Simulation summary

* pristine NiSi(010) in the Pnma setting with b as the smallest lattice parameter, surface Si atom (bonded to 4 Ni and Si, and to F of the adsorbate; 0.1 Å above the adsorbate-free surface's top heavy atom) beside reacted HF (split into F (on Si) and H (on Si)), θ = 0.89 nm⁻²: r2SCAN ΔSCF on r2SCAN+rVV10 geometries (remark: its lab check passed, but had no case like this; the thin slab distorts; the surface is metastable, as it has a lower form; other products may be lower) core-level Si 2p3/2 binding energy (from the Fermi level, calibrated to one measured line) 100.06 eV, core-level Si 2p3/2 binding-energy shift (relative to the substrate's own line) 0.49 eV, initial-state part of the Si 2p3/2 shift (relative to the substrate's own line) 0.20 eV, final-state (screening) part of the Si 2p3/2 shift (relative to the substrate's own line) 0.29 eV
* copper in Fm$\bar{3}$m, substitutional-interstitial Si-O pair (Si on the Cu site), cell with 108 lattice sites, defect–defect distance 4.02 Å, 1 bridging host atom, O 6-fold coordinated to Cu: r2SCAN change in the relaxation volume on pairing -0.4 Å³, largest displacement of a host atom 0.22 Å, Bader charge of Si 0.14 e, shortest Si-Cu distance 2.40 Å, displacement of Si off the lattice site 0.05 Å, Bader charge of O -1.15 e
* atomic H adsorbed on Mo(110) precovered with 4.5 N(CH3)2 per nm², 1.12 nm² cell: r2SCAN+rVV10//rev-vdW-DF2 (remark: the same calculation in rev-vdW-DF2 missed its lab check on clean surfaces) formation energy (against H2(g)) -0.83 eV, change in adsorption energy from the clean surface (positive if weaker) -0.02 eV
* 34.3° [110] ($\bar{6}$ 6 5)/(1 $\bar{1}$ $\bar{3}$) asymmetric tilt grain boundary in CsCl-type NiAl: PBEsol + Landauer transport (remark: the same calculation in r2SCAN missed its lab check on pure metals' clean boundaries; a lower structure may exist) specific resistance 0.848 fΩ m², mean electron reflection probability (incident from the (-6 6 5) grain) 48.4 %, mean electron reflection probability (incident from the (1 -1 -3) grain) 45.8 %, Landauer conductance per area 0.5554 ×10¹⁵ S/m²